DFT results

Formula, System, Theory, Remark, Reaction energy without zero-point or thermal corrections [eV], "Free energy change of the reaction at 200 °C, 1 bar of each gas [eV]", "Free energy change of the reaction at 300 °C, 1 bar of each gas [eV]", "Free energy change of the reaction at 400 °C, 1 bar of each gas [eV]"
overall reaction RhH(PF₃)₄(g) + (1/3)CH₃CH₂I(g) → Rh(s) + 4PF₃(g) + (1/6)I2(g) + (2/3)CH₄(g), -, optB88-vdW//rev-vdW-DF2, "this method missed its lab check, putting depositions too far uphill", 1.43, -1.33, -1.86, -2.37
reaction Mo(N(CH3)2)4(g) + 8 HCOOH(g) → Mo(s) + 16 CO(g) + 20 H2(g) + 2 N2(g), -, RPBE//rev-vdW-DF2, "this method missed its lab check, putting depositions too far uphill", 18.69, -4.89, -8.78, -12.70
reaction Ru(CH2CHCHCH2)(CO)3(g) + H2(g) → Ru(s) + 2 C2H4(g) + 3 CO(g), -, r²SCAN+rVV10//rev-vdW-DF2, "this method missed its lab check, putting depositions too far uphill", 2.91, 0.58, 0.11, -0.35
the reaction Ir(acac)(CO)2(g) + 27/2 H2O2(g) → Ir(s) + 7 CO2(g) + 17 H2O(g), acac: acetylacetonate, r²SCAN+rVV10//rev-vdW-DF2, "this method missed its lab check, putting depositions too far uphill", -43.74, -50.03, -51.27, -52.47
reaction MoCl4(g) + 3/2 Si2H6(g) → MoSi2(s) + SiCl4(g) + 9/2 H2(g), -, RPBE//rev-vdW-DF2, "this method missed its lab check, putting depositions too far uphill", -3.64, -4.86, -5.08, -5.31
the reaction Ni(CH2CHCH2)2(g) + 2 SiH4(g) → NiSi2(s) + 3 C2H2(g) + 6 H2(g), -, RPBE//rev-vdW-DF2, "this method missed its lab check, putting depositions too far uphill", 4.89, 0.52, -0.25, -1.03